crystal	space group	case	method	remark	result
germanium disulphide (GeS2)	#137	-	r2SCAN+rVV10	-	square root of the c-axis mean-square displacement (MSD) of Ge at 298 K 0.130 Å; r.m.s. amplitude of thermal vibration of Ge transverse to the c-axis at T = 298 K 0.095 Å; square root of the c-axis mean-square displacement (MSD) of S at 298 K 0.126 Å; r.m.s. amplitude of thermal vibration of S transverse to the c-axis at T = 298 K 0.111 Å
Na2PdS2	#36	at 300 K	r2SCAN	-	median group velocity of heat-carrying phonons along the direction of lowest thermal conductivity 1.5 km/s; median relaxation time of heat-carrying phonons along the lowest-κ direction 6.4 ps
K2SrCdSb2	#26	holes	r2SCAN + spin-orbit coupling	The undoped crystal's own electrons and holes change the coefficient by 10 μV/K or more up to 10¹⁸ per cm³ at 600 K and up to 10¹⁹ at 900 K, and the second set's often at heavier doping and lower temperature too. Those values hang on the gap, and on giving electrons and holes the same relaxation time. r2SCAN usually makes a gap too narrow. HSE06 gives these bands a gap of 0.73 eV	thermopower S with 1e+18 carriers/cm³ at 600 K 525 uV/K; thermopower S with 1e+19 carriers/cm³ at 600 K 344 uV/K; thermopower S with 1e+20 carriers/cm³ at 600 K 168 uV/K; thermopower S with 1e+21 carriers/cm³ at 600 K 47 uV/K
Ba5Te4Se	Immm	-	HSE06	-	electronic part of the relative permittivity (ε_el) 5.15; refractive index (RI) 2.27; birefringence δ 0.003; below-gap reflectance 0.151; electronic polarizability 57.8 Å³ per formula unit
distrontium silicate (Sr2SiO4)	#70	electrons as charge carriers	r2SCAN + spin-orbit coupling	-	thermopower S with 1e+18 carriers/cm³ at 900 K -531 uV/K; thermopower S with 1e+19 carriers/cm³ at 900 K -334 uV/K; thermopower S with 1e+20 carriers/cm³ at 900 K -153 uV/K
La3Ga3Al2SnO14	#150	holes	HSE06 + spin-orbit coupling	-	thermopower S with 1e+18 carriers/cm³ at 600 K 794 uV/K; thermopower S with 1e+19 carriers/cm³ at 600 K 596 uV/K; thermopower S with 1e+20 carriers/cm³ at 600 K 398 uV/K; thermopower S with 1e+21 carriers/cm³ at 600 K 202 uV/K
MgZn4O5	#156	-	r2SCAN	-	largest thickness-shear coupling k² 16.7 %; largest effective e_31 of a substrate-clamped film 1.34 C m⁻²; maximum piezoelectric energy-harvesting figure of merit (FOM) 21.1 GPa
Ag2P2O5F2	C2/c	electrons	HSE06 + spin-orbit coupling	-	thermopower S with 1e+18 carriers/cm³ at 600 K -493 uV/K; thermopower S with 1e+19 carriers/cm³ at 600 K -298 uV/K; thermopower S with 1e+20 carriers/cm³ at 600 K -124 uV/K